{"compound": "dissociation of adsorbed CH2NH into adsorbed CH2N and H on Ru(0001)", "method": "harmonic transition-state theory on RPBE//rev-vdW-DF2", "log10(k_f/s⁻¹) at 200 °C": 6.2, "log10(k_f/s⁻¹) at 300 °C": 7.4, "log10(k_f/s⁻¹) at 400 °C": 8.3, "lg(k_rev/s⁻¹) at 300 °C, site-normalised, unit coverages": 1.2, "log10 of the reaction probability per gas-surface collision at 300 °C": -1.5}
{"compound": "the reaction CH2CH* + O* → C2H2* + OH* on Mo(111)", "method": "harmonic transition-state theory on r²SCAN+rVV10//rev-vdW-DF2", "remark": "the same calculation in rev-vdW-DF2 missed its lab check on barriers", "log₁₀(k_1/s⁻¹), forward step, per site with θ = 1 for each adsorbed reactant, T = 200 °C": 2.7, "log₁₀(k_1/s⁻¹), forward step, per site with θ = 1 for each adsorbed reactant, T = 300 °C": 4.5, "log₁₀(k_1/s⁻¹), forward step, per site with θ = 1 for each adsorbed reactant, T = 400 °C": 5.8, "lg(k_rev/s⁻¹) at 300 °C, site-normalised, unit coverages": 1.5}
{"compound": "elementary step IrF6* → IrF5* + F* on Si-covered Ir(111) with 7.8 preadsorbed Si atoms per nm²", "system": "cell cross-section 1.03 nm^2", "method": "harmonic transition-state theory on optB88-vdW//rev-vdW-DF2", "remark": "the same calculation in rev-vdW-DF2 missed its lab check on clean surfaces' barriers; the surface itself rearranges; an adsorbed state may be short-lived; it may split as it lands; may be too fast, as any rise to the separated fragments isn't counted; further bonds break past the saddle", "log10(k_f/s⁻¹) at 200 °C": 12.6, "log10(k_f/s⁻¹) at 300 °C": 12.6, "log10(k_f/s⁻¹) at 400 °C": 12.6}
{"compound": "elementary step CCHCHCHCCCH2CO* + * → CH2CCCHCHCHC* + CO* on Rh(211)", "method": "harmonic transition-state theory on r²SCAN+rVV10//rev-vdW-DF2", "remark": "the same calculation in rev-vdW-DF2 missed its lab check on barriers; the slab's lower magnetic state isn't used", "log10(k_f/s⁻¹) at 200 °C": 9.3, "log10(k_f/s⁻¹) at 300 °C": 10.0, "log10(k_f/s⁻¹) at 400 °C": 10.5, "lg(k_rev/s⁻¹) at 300 °C, site-normalised, unit coverages": 0.6}